DFT results

Q: What does r2SCAN give for C lattice diffusion in bcc Mo (remark: this method missed its lab check)?
A: The E(substitutional C) − E(most stable C state there) is 1.39 eV and the energy penalty for interstitial occupancy by C relative to its most stable state there is 0.00 eV.

Q: What does RPBE give for C hopping along the Rh/TiN coincidence interface (Rh(111) ∥ TiN(111), N-terminated) (matched at 16:13 surface cells, rotated by 13.9°, TiN strained by -0.4% and -0.4%) (remark: the same calculation in r2SCAN missed its lab check; an idealized interface)?
A: The E(substitutional C) − E(most stable C state there) is 0.00 eV and the energy penalty for interstitial occupancy by C relative to its most stable state there is 0.02 eV.